formula & space group & case & method & remark & result & experimental value \\
\hline
W$_2$Mn$_3$Au & P6$_3$/mmc & - & DFT-PBEsol & - & mass density 15.40 g/cm3; mean nearest-neighbour (NN) spacing 2.429 Å; unit cell dimension a 4.749 Å; lattice parameter c 8.055 Å; ⟨d$_{NN}$⟩ (W site, 16-fold coordination) 2.844 Å & - \\
Pu4As3P & Pm-3m & +1% biaxial strain in the (001) plane & DFT-PBEsol & - & mass density 10.74 g/cm3; mean nearest-neighbour (NN) spacing 2.856 Å; smallest first-neighbour distance of arsenic 2.856 Å; longest As–X distance (X = first-shell neighbor) 2.888 Å; out-of-plane strain normal to (001) -0.112 % & - \\
VRe & P2$_1$/m & - & DFT (r2SCAN) & - & mass density 14.15 g/cm3; mean nearest-neighbour (NN) spacing 2.562 Å; unit cell dimension a 2.653 Å; unit-cell parameter b 4.284 Å; lattice parameter c 4.984 Å; lattice parameter β (conventional cell) 100.7 deg & - \\
C₁₂H₁₀AgN₁₂ & No. 2 & - & r²SCAN+D3(BJ) & - & mass density 1.840 g/cm3; mean nearest-neighbour (NN) spacing 1.175 Å; unit cell dimension a 6.389 Å; unit-cell parameter b 7.477 Å; lattice parameter c 9.193 Å; ⟨d$_{NN}$⟩ (Ag site, 4-fold coordination) 2.178 Å & - \\
Ba2CdGe2O7 & P-421m & - & DFT (r2SCAN) & - & mass density 5.133 g/cm3; mean nearest-neighbour (NN) spacing 1.951 Å; unit cell dimension a 8.674 Å; lattice parameter c 5.540 Å; ⟨d$_{NN}$⟩ (Cd site, 4-fold coordination) 2.173 Å & - \\
Cr$_2$N & I4$_1$/amd & - & DFT (r2SCAN) & - & mass density 7.005 g/cm3; mean nearest-neighbour (NN) spacing 1.924 Å; unit cell dimension a 3.903 Å; lattice parameter c 7.343 Å; ⟨d$_{NN}$⟩ (Cr site, 3-fold coordination) 1.944 Å & Cr2N (P-31m): density 6.51 g/cm³ (X-ray density) \\
Ca$_6$SSe$_3$Te$_2$ & C2/m & - & hybrid DFT (HSE06) & - & mass density 3.804 g/cm3; mean nearest-neighbour (NN) spacing 2.965 Å; unit cell dimension a 18.68 Å; unit-cell parameter b 4.276 Å; lattice parameter c 8.587 Å; lattice parameter β (conventional cell) 103.3 deg & - \\
SrAg$_3$Ga & I4mm & - & DFT (r2SCAN) & - & mass density 7.039 g/cm3; mean nearest-neighbour (NN) spacing 2.734 Å; unit cell dimension a 4.765 Å; lattice parameter c 9.994 Å; first-shell ⟨d⟩ at the Ag site 2.705 Å & - \\
Ge5S7 & C2/m & - & DFT (r2SCAN) & - & mass density 3.846 g/cm3; mean nearest-neighbour (NN) spacing 2.413 Å; unit cell dimension a 12.27 Å; unit-cell parameter b 3.543 Å; lattice parameter c 11.93 Å; lattice parameter β (conventional cell) 101.9 deg & - \\
WIr2 & C2/m & - & DFT (r2SCAN) & - & mass density 21.44 g/cm3; mean nearest-neighbour (NN) spacing 2.715 Å; unit cell dimension a 8.696 Å; unit-cell parameter b 3.880 Å; lattice parameter c 5.491 Å; lattice parameter β (conventional cell) 108.2 deg & - \\
CoCuAl & I4mm & - & DFT-PBEsol & - & mass density 7.174 g/cm3; mean nearest-neighbour (NN) spacing 2.430 Å; unit cell dimension a 2.836 Å; lattice parameter c 8.605 Å; ⟨d$_{NN}$⟩ (Cu site, 14-fold coordination) 2.639 Å & - \\
Zr6TiV3Ag2 & Cmcm & - & DFT-PBEsol & not the ground state & mass density 7.234 g/cm3; mean nearest-neighbour (NN) spacing 2.843 Å; unit cell dimension a 6.447 Å; unit-cell parameter b 21.24 Å; lattice parameter c 6.462 Å & - \\